| formula | symmetry | case | functional | remark | result |
|---|---|---|---|---|---|
| CaCuPtGe2 (calcium copper platinum germanide) | I-4m2 | Na(Ca) center, substituted fraction x = 1/5 | optB88-vdW | - | mean density of states in a window of roughly ±0.4 eV centred on EF 0.433 states/eV per atom |
| LiSrBi | Pnma | (100) surface, 4.0 Å film | r2SCAN+D4 | - | E_vac − E_CBM 1.66 eV |
| ZrTa2 intermetallic | Fd-3m | - | r2SCAN+SOC | - | mean density of states in a window of roughly ±0.4 eV centred on EF 1.708 states/eV per atom |
| LaPt4Zn2Al intermetallic | R-3m | - | HSE06 | - | mean density of states in a window of roughly ±0.2 eV centred on EF 0.367 states/eV per atom |
| Be12Au intermetallic | I4/mmm | - | AM05 | - | mean density of states in a window of roughly ±0.4 eV centred on EF 0.238 states/eV per atom |
| La3Y2ScTe6 (lanthanum yttrium scandium telluride) | C2/m | V(Te)^{0} center (next to 3 La, 2 Sc and 1 Y), 36-atom simulation cell, with respect to the elemental phases | PBEsol | - | defect formation enthalpy ΔHf 3.76 eV |
| AgNCO | R-3 | As substituting for N, 1 in 12 | TPSS | doubtful: it includes the strain energy of another functional's geometry | substitution energy 1.79 eV |
| MgZr3 intermetallic | Pmmn | (001) surface plane, film thickness 11.0 Å | PBEsol | - | WF 3.67 eV |
| Zn2MnPN4 | Fmm2 | In(Zn) center, substituted fraction x = 1/8 | r2SCAN+rVV10 | - | substitution energy 0.49 eV |
| Mn2AlB2 MAB phase | Cmmm | W(Mn) center, substituted fraction x = 1/10 | r2SCAN | doubtful: it includes the strain energy of another functional's geometry | substitution energy 0.65 eV |
| CaIrO3-type NaZnF3 | - | V(Na)^{0} center, calculated in a cell of 30 atoms | AM05+U | doubtful | total spin magnetic moment of the cell 0.981 μ_B |
| YFeIrSi2 (yttrium iron iridium silicide) | I-4m2 | (100) surface plane, film thickness 8.0 Å | N12 | - | WF 4.00 eV |
| InGeO3 | P-31m | - | PBEsol | - | lowest zone-center optical phonon frequency (negative if imaginary) 79.27 cm⁻¹; one-third of the trace of the high-frequency dielectric tensor 4.250; direction-averaged n(0) 2.062 |
| Ti4CrCN4 | C2/m | - | BEEF-vdW | not the ground state | mean density of states in a window of roughly ±0.4 eV centred on EF 0.439 states/eV per atom; spin polarization P close to the Fermi level 7.16 %; maximum atom-resolved spin moment 2.138 μ_B |
| Ca2CdAs2 (calcium cadmium arsenide) | Cmc2_1 | (100) surface plane, film thickness 8.6 Å | GAM | - | valence band maximum below the vacuum level 3.90 eV |
| La3Li3Bi3Sb (lanthanum lithium bismuth antimonide) | Cc | - | HSE06 | doubtful: it includes the strain energy of another functional's geometry | mixing energy relative to La3Li3Bi4 and La3Li3Sb4 in the I-43d structure 1.877 meV/atom |
| Sn5Te7 (tin telluride) | P-3m1 | - | HISS | - | mean density of states in a window of roughly ±0.4 eV centred on EF 0.423 states/eV per atom |
| Cs4HClBr2 | P2/m | Br(Cl)^{0} center, 32-atom simulation cell, with respect to the elemental phases | HSE06 | - | defect formation enthalpy ΔHf 0.31 eV |
| V3GaC | Cmcm | - | r2SCAN | - | average volume per atom 12.0 A^3/atom |
| Ba2PtGa intermetallic | R3m | (11-20) surface plane, film thickness 4.5 Å | HISS | doubtful: it includes the strain energy of another functional's geometry | E_surf 0.43 J m-2 |
| Ba4SrSn3O12 (barium strontium tin oxide) | Im-3m | V(O)^{0} center (next to 2 Sn), calculated in a cell of 40 atoms | PBEsol | - | mean density of states in a window of roughly ±0.4 eV centred on EF 0.701 states/eV per atom |
| MgZn7S4Se4 | P3m1 | V(S)^{0} center (site 3 of 4), 48-atom simulation cell, with respect to the elemental phases | PBEsol | - | defect formation enthalpy ΔHf 3.77 eV |
| LaScVAsO8 | I-4m2 | - | PET-MAD-S 1.6 (machine-learned potential) | - | elastic modulus C44 49.56 GPa; maximum zone-centre vibrational frequency of the computational cell 897.0 cm⁻¹; mixing energy relative to Sc2VAsO8 and La2VAsO8 in the I-4m2 structure 43.97 meV/atom; polycrystalline Poisson's ratio ν (Hill average) 0.330; polycrystalline longitudinal sound velocity 6.451 km s⁻¹; transverse acoustic velocity vT in polycrystalline form 3.250 km s⁻¹ |
| LaRhP (lanthanum rhodium phosphide) | P6_3/mmc | (11-20) surface plane, film thickness 8.2 Å | r2SCAN | - | E_surf 1.40 J m-2 |
| 1T-TaS2 | P-3m1 | Zn(Ta) center, 25% Zn doping | r2SCAN+D3(BJ) | - | mean density of states in a window of roughly ±0.4 eV centred on EF 0.263 states/eV per atom |
| LaInOSe2 | Aem2 | - | HSE06 | - | theoretical largest eigenvalue gap in the neighborhood of the Fermi level 1.969 eV; theoretical energy of the lowest unoccupied state relative to the highest occupied state 1.969 eV |
| VW2Si6 | C222 | (001) surface, 19.3 Å film | HISS | - | mean density of states in a window of roughly ±0.2 eV centred on EF 0.223 states/eV per atom |
| MgCuSi (magnesium copper silicide) | P31m | V(Mg)^{0} center, calculated in a cell of 27 atoms | r2SCAN | - | mean outward relaxation of the nearest neighbours around the defect -0.046 Å; displacement d_max of the most displaced host atom 0.289 Å |
| Ag4Sn2Se5 (silver tin selenide) | R-3m | (10-11) surface plane, film thickness 7.2 Å | BLYP | - | mean density of states in a window of roughly ±0.2 eV centred on EF 0.565 states/eV per atom |
| Zn2GaNO2(100) slab | Cmc2_1 | film thickness 4.8 Å | HISS | - | E_vac − E_CBM 2.80 eV |
| Ni4Au2Sn7 intermetallic | C2/m | - | PBEsol | - | mean density of states in a window of roughly ±0.4 eV centred on EF 0.380 states/eV per atom |
| RbLi2YCl6 (rubidium lithium yttrium chloride) | R-3 | (11-20) surface plane, film thickness 6.5 Å | r2SCAN | - | E_surf 0.23 J m-2 |